HSE06 predicts that YInSTe (R3m, No. 160) has a calculated band gap of 1.5 eV. r2SCAN+SOC predicts that BaSi6N8O (Imm2, No. 44) (at 6 GPa) has a volume of 12 Å³ per atom. N12 predicts that NbAsP (C2/m, No. 12) has a bulk modulus of 161 GPa. PET-MAD-S 1.6 (machine-learned potential) predicts that ZrMo3Ge2 (I4mm) (remark: doubtful: it relaxed to a cell whose proportions differ from the given one's by over 8%) has a lowest optical phonon at the zone centre (negative if imaginary) of 92.42 cm⁻¹. GFN1-xTB (tight binding) predicts that GaO (gallium(II) oxide) (Immm, No. 71) (remark: doubtful: it relaxed to a cell whose proportions differ from the given one's by over 8%) has a volume of 15 Å³ per atom. HSE12 gives Ga2BAs3 (I-4m2) a calculated band gap of 1.6 eV. BLYP gives wurtzite magnesium selenide (P6_3mc, No. 186) (-3% biaxial strain in the (10-10) plane) a lowest optical phonon at the zone centre (negative if imaginary) of 57.08 cm⁻¹. PBEsol predicts that TaNbAsP (Pc, No. 7) (+0.5% biaxial strain in the (010) plane) has an energy relative to the unstrained cell of 1.137 meV/atom and a mean in-plane stress, positive in tension of 2.212 GPa.